{"formula": "tin substituted on the Cu sublattice at the symmetric (112)[1-10] tilt grain boundary in θ-CuAl2", "case": "1.21 solute atoms per nm²", "xc": "DFT-r2SCAN", "remark": "may include another fault beside the boundary; a lower structure may exist", "shortest tin-copper distance [Å]": 2.59, "shortest tin-aluminum distance [Å]": 2.70, "increase in normal expansion over the pure, solute-free grain boundary [Å]": 0.18}
{"formula": "surface step AlH2(CH3)* → AlH2* + CH3* on aluminum/copper-terminated η2-CuAl(001), cell axes b < c < a", "xc": "RPBE//rev-vdW-DF2", "remark": "this method puts whole depositions too far uphill", "energy of reaction with all species adsorbed separately [eV]": 0.27}
{"formula": "Ge(100)-(2×1):H,OH with one of each on every dimer and all OH along the same edge of the row", "case": "surface O atom (bonded to Ge, and to Zr of the adsorbate; 0.1 Å above the adsorbate-free surface's top heavy atom) beside the adsorbed product of the step O-H* + ZrCl4 → O-ZrCl3* + HCl, coverage 0.78 per nm²", "xc": "r2SCAN on r2SCAN+rVV10 geometries", "remark": "the product may have lower forms", "Bader effective charge of oxygen in the ground state [e]": -1.20, "atoms-in-molecules (AIM) charge on O with the core vacancy present and its charge counted [e]": -0.75}
{"formula": "a-In–Ga–Zn–O with cation ratio In:Ga:Zn = 1:2:1", "case": "In atom (bonded to 6 O; to 5 O without the defect; 3.97 Å from the defect) at an O vacancy holding two H (charge 0; as two H on metals; the missing O was bonded to 2 Ga and 1 Zn; nearest metals Zn at 1.7 Å, Ga at 1.9 Å, Ga at 2.1 Å, Ga at 3.1 Å and Zn at 3.3 Å)", "xc": "LAK on r2SCAN geometries", "remark": "such values missed their lab check, which had only other elements; a learned potential made the glass", "QCC C_Q for In-115 [MHz]": 236}
{"formula": "the reaction COOH* → CO2* + H* on Al/Ru-terminated RuAl(110)", "xc": "rev-vdW-DF2", "remark": "this method missed its lab check", "forward activation barrier from the adsorbed reactant [eV]": 0.95}
{"formula": "zinc-blende GeSi", "sg": "F-43m", "case": "S on Ge's site, ordered model, neutral", "xc": "r2SCAN + T-matrix", "remark": "not checked against measurements; rough, as its electronic state depends on the k-points; the real, disordered material conducts heat much less well; rough, as a distortion around the defect is nearly unstable; sensitive to a small gap between the defect's levels", "lowest phonon resonance frequency (sharp or broad resonance) in the scattering phase shifts [THz]": 1.4}
{"formula": "hexagonal lanthanum oxide", "sg": "No. 164", "case": "nearest-neighbor Si_La–Zr_La pair, charge +2, C1 but nearly Cs symmetry, atom: the defect's Si, with 4 O as neighbours", "xc": "DFT-r2SCAN", "largest eigenvalue of the on-site force-constant matrix (all other atoms held fixed) [eV/Å²]": 45.6, "on-site force constant along the intermediate principal axis (all other atoms fixed) [eV/Å²]": 39.8, "on-site force constant along the softest direction (all other atoms fixed) [eV/Å²]": 33.6}
{"formula": "ligand redistribution TiH2I2(g) + AlH3(g) → TiH3I(g) + AlH2I(g)", "xc": "ωB97X-D3(BJ)", "S(products) − S(reactants) at 298 K and 1 bar [J/(mol K)]": 11.4, "ZPE correction to ΔH_rxn [kJ/mol]": 0.1}
{"formula": "MgSiO3 in the amorphous state", "case": "reaction Mg-O + H2 → Mg-H + H-O of one molecule with one Mg-O bond, at one 1.99 Å bond picked as typical, with the attacked Mg bonded to 5 O, and the leaving O to 1 Si and 2 Mg at angles of 121° and 145° to the bond", "xc": "r2SCAN+rVV10", "remark": "a learned potential made the glass", "computed gamma-point energy gap of the simulation cell before exposure to the molecule [eV]": 4.24, "computed Γ–Γ gap of the periodic cell at the reactant-complex geometry [eV]": 4.35}
{"formula": "the reaction CO* → C* + O* on Si-terminated NiSi2(111) precovered with 7.8 CO per nm²", "case": "1.15 nm² cell", "xc": "rev-vdW-DF2", "remark": "this method missed its lab check on clean surfaces' barriers; the surface itself rearranges; an adsorbed state may be short-lived; the layer has a lower arrangement that the search missed; the layer is metastable", "forward activation barrier from the adsorbed reactant [eV]": 1.49}
{"formula": "adsorbate-free In2O3(111) in the bixbyite structure", "case": "O atom (bonded to Mo) of intact adsorbed MoO2Cl2, coverage 0.56 per nm²", "xc": "r2SCAN ΔSCF on r2SCAN+rVV10 geometries", "remark": "not checked against measurements; at best metastable, as a reacted form is lower", "initial-state contribution to the oxygen 1s chemical shift from oxygen bonded to molybdenum in MoO2Cl2 vapour [eV]": -0.24}
{"formula": "InP (indium phosphide)", "case": "Ni_In center, net spin 3 μB at charge 0 and 2 μB at charge -1", "xc": "HISS + one-dimensional multiphonon theory with HSE06 coupling", "remark": "a lower electronic state was found; a real capture probably passes through an excited state; the carrier changes its orbital on the way; other routes probably dominate; such values missed their lab check badly, and real capture can be far faster", "hole capture cross-section σ_p at 300 K via direct multiphonon emission, defect charge q = -1 before capture [cm²]": 8.6e-15}